Task: estimate the DFT-r2SCAN result for the (001) surface of La2Ni2In in P4/mbm (slab: large).
Answer: r²SCAN adsorption energy of S -3.65 eV

Task: estimate the DFT-r2SCAN result for the DyNiGe2 (001) surface in Cmcm, No. 63 (slab: large).
Answer: r²SCAN adsorption energy of S -1.75 eV

Q: What does DFT-r2SCAN give for the ScNi2Si2 (103) surface in I4/mmm, No. 139?
A: The r²SCAN adsorption energy of S is -2.24 eV.

Task: estimate the DFT-r2SCAN result for SrPt3Cu2 in P6/mmm, No. 191 (remark: −3.02 eV and −2.85 eV on other faces).
Answer: r²SCAN adsorption energy of S -2.29 eV